Simulation summary

DFT-r2SCAN gives Nb₂NiO₆ (No. 113) (remark: doubtful) a hole effective mass (harmonic mean over directions) of 5.653 m_0.